r²SCAN ΔSCF predicts that the nearest metal to an H on metal at an O vacancy holding one H (charge -1; with two electrons trapped on metals) in amorphous InGaZnO4 quenched at 3 K/ps (remark: not checked against measurements; a learned potential made the glass; some sites may ionize in a larger cell; most sites are probably less stable than at charge +1) has a 1σ spread of the In 3d core-level binding-energy shift over 6 sites where that atom is In of 0.32 eV.